DFT results

Task: estimate the r2SCAN+rVV10 result for MgCd2ZnSO3 (Pm) (+1.6% uniaxial strain along [010]).
Answer: strain-induced change in total energy 0.993 meV/atom and uniaxial stress (+ tensile, − compressive) 1.275 GPa

Q: What does rVV10 give for Al3Ga3S3Se2Te (P31m) (-2% biaxial strain parallel to (0001))?
A: The strain-induced change in total energy is 6.934 meV/atom and the mean biaxial stress (tension positive) is -2.288 GPa.

Q: What does r²SCAN give for AlN (Fm-3m) (-1% biaxial strain in the (110) plane)?
A: The strain-induced change in total energy is 4.009 meV/atom and the mean biaxial stress (tension positive) is -7.580 GPa.

Q: What does PET-OMAD-S (machine-learned potential) give for CoIrMo2Ru2Si6 (Fmm2) ([010], [001] shear strain component = +1.2%)?
A: The strain-induced change in total energy is 0.296 meV/atom and the shear component of the stress tensor is 0.556 GPa.

Q: What does vdW-DF3-opt1 give for BaWF6 (Fm-3m) (+2% uniaxial strain along [001])?
A: The strain-induced change in total energy is 3.038 meV/atom and the uniaxial stress (+ tensile, − compressive) is 1.977 GPa.

Q: What does vdW-DF-cx give for Li2AlIrO4 (P2/m) (-2% biaxial strain in the (100) plane)?
A: The strain-induced change in total energy is 9.035 meV/atom and the mean biaxial stress (tension positive) is -8.066 GPa.

Task: estimate the MACE-MPA-0 (machine-learned potential) result for α-CTa2 (P-3m1) ([11-20], [1-100] shear strain component = +1.2%).
Answer: strain-induced change in total energy 0.992 meV/atom and shear component of the stress tensor 1.913 GPa

Task: estimate the GFN1-xTB (tight binding) result for 3C-CSi ([110], [001] shear strain component = +2.25%).
Answer: strain-induced change in total energy 3.149 meV/atom and shear component of the stress tensor 3.985 GPa

Task: estimate the PBEsol result for BrCsF2 (R-3m) (-1.5% biaxial strain parallel to (0001)).
Answer: strain-induced change in total energy 0.871 meV/atom and mean biaxial stress (tension positive) -0.414 GPa

Q: What does LAK give for BCaMg2N3 (P6_3/mmc) (-0.5% biaxial strain parallel to (0001))?
A: The strain-induced change in total energy is 0.457 meV/atom and the mean biaxial stress (tension positive) is -0.944 GPa.

Task: estimate the PET-OMAD-S (machine-learned potential) result for Cu2HgGeSe2Te2 (Fmm2) (+1.6% biaxial strain in the (010) plane, other dimensions held).
Answer: strain-induced change in total energy 4.968 meV/atom and mean biaxial stress (tension positive) 1.885 GPa

Task: estimate the r²SCAN result for Al3In3NP5 (P3m1) (under uniaxial strain of +0.5% in the [1-100] direction).
Answer: strain-induced change in total energy 0.165 meV/atom and uniaxial stress (+ tensile, − compressive) 0.534 GPa

Task: estimate the MACE-MPA-0 (machine-learned potential) result for AlPt2Sc3 (Immm) (-3% (001) biaxial strain, out-of-plane dimension fixed).
Answer: strain-induced change in total energy 28.12 meV/atom and mean biaxial stress (tension positive) -8.467 GPa

Task: estimate the PBEsol result for KNa2BiBr6 (R3) (+1.6% biaxial strain in the (0001) plane).
Answer: strain-induced change in total energy 1.160 meV/atom and mean biaxial stress (tension positive) 0.347 GPa

Task: estimate the r²SCAN result for Al4As4CdS (R3m) (+1.5% (0001) biaxial strain, out-of-plane dimension fixed).
Answer: strain-induced change in total energy 5.433 meV/atom and mean biaxial stress (tension positive) 2.487 GPa

Task: estimate the r²SCAN result for As2Mg (I4_122) ([110], [001] shear strain component = +5.4%).
Answer: strain-induced change in total energy 5.937 meV/atom and shear component of the stress tensor 1.448 GPa